Simulation summary

At the HISS+SOC level, trigonal Hg2Cd3MgTe6 [P3m1, #156] shows a calculated E_gap of 0.88 eV.